First-principles data

r²SCAN+rVV10 run on Rb5TlSe4 (Pmmn), (201) surface plane finished: surface energy γ = 0.26 J/m2
r²SCAN+rVV10 run on olivine-type cadmium orthogermanate, (121) surface plane (remark: perhaps lowered by a distortion) finished: surface energy γ = 1.13 J/m2
r²SCAN run on La2RuN3 (Immm), (103) surface plane finished: surface energy γ = 1.38 J/m2
r²SCAN+rVV10 run on Cs2SiO2S (C2/m), (010) surface finished: surface energy γ = 0.29 J/m2
r²SCAN run on Cs2CoF5 (P4/mmm), (111) surface plane finished: surface energy γ = 0.27 J/m2
r²SCAN run on MgTi4O8 (F-43m), (111) surface plane finished: surface energy γ = 0.96 J/m2
r²SCAN run on Bi2MnScO6 (C2/c), (010) surface plane finished: surface energy γ = 0.88 J/m2
r²SCAN run on Ti2AlN (P63/mmc), (0001) surface finished: surface energy γ = 2.37 J/m2
r²SCAN run on K2BaMnV2O8 (P-3m1), (11-20) surface finished: surface energy γ = 0.58 J/m2
r²SCAN run on MoIr7 (Fm-3m), (111) surface plane finished: surface energy γ = 2.54 J/m2
r²SCAN run on Ti3NbC2 (R-3m), (01-12) surface plane finished: surface energy γ = 2.03 J/m2
r²SCAN run on Hf2Ta2Al3 (P6/mmm), (10-13) surface finished: surface energy γ = 2.40 J/m2
r²SCAN run on CaBe2Ge2-type BaPt2As2, (102) surface plane finished: surface energy γ = 0.55 J/m2
r²SCAN run on Cu2InSe2S (Cmc21), (100) surface plane finished: surface energy γ = 0.34 J/m2
r²SCAN run on γ-lithium iodate, (010) surface plane finished: surface energy γ = 0.42 J/m2
r²SCAN run on ordered Hf0.75Zr0.25O2 (P1), (-111) surface plane finished: surface energy γ = 1.43 J/m2
r²SCAN run on SmCo4Cu (P-6m2), (10-11) surface plane finished: surface energy γ = 1.84 J/m2
r²SCAN run on BaPd5Si2 (Immm), (100) surface plane finished: surface energy γ = 1.08 J/m2
r²SCAN run on Cu3Be (P4/mmm), (102) surface finished: surface energy γ = 1.76 J/m2
r²SCAN run on CaNi4As3 (Pnma), (201) surface plane, non-spin-polarized finished: surface energy γ = 0.88 J/m2
r²SCAN run on ordered In0.75Al0.25P (P-43m), (110) surface plane finished: surface energy γ = 0.79 J/m2
r²SCAN run on ScNi5 (P6/mmm), (11-21) surface plane finished: surface energy γ = 2.12 J/m2
r²SCAN run on HfZn2Sn (P4/mmm), (221) surface plane finished: surface energy γ = 1.12 J/m2
r²SCAN run on Ti8AlC4 (I4/m), (110) surface finished: surface energy γ = 2.30 J/m2
r²SCAN run on potassium gallium hydride (KGaH4) (Pnma), (001) surface plane finished: surface energy γ = 0.13 J/m2
r²SCAN run on LiCaGe2 (Pnma), (103) surface plane finished: surface energy γ = 0.65 J/m2
r²SCAN+rVV10 run on Hg4Te3Se (Pmn21), (230) surface finished: surface energy γ = 0.23 J/m2
r²SCAN run on V2Mn4Al3 (P-3m1), (01-13) surface plane finished: surface energy γ = 2.05 J/m2
r²SCAN run on YCu (Cmcm), (010) surface plane finished: surface energy γ = 0.98 J/m2
r²SCAN+rVV10 run on SiAs4Te7 (P-3m1), (10-13) surface plane finished: surface energy γ = 0.33 J/m2
r²SCAN+rVV10 run on SnI2Cl2 (C2/c), (11-2) surface plane (remark: perhaps lowered by a distortion) finished: surface energy γ = 0.10 J/m2
r²SCAN+rVV10 run on NdPtAl3 (I4mm), (112) surface finished: surface energy γ = 1.55 J/m2